First-principles data

## h-BN in P63/mmc, H on N's site
hybrid DFT (HSE06) results
remark: the host's gap may be too narrow
(0/2+) charge transition level above the VBM: 1.42 eV
(0/2+) charge transition level below the CBM: 4.10 eV
acceptor ionization energy (-/0): 4.99 eV
(-/0) charge transition level below the CBM: 0.53 eV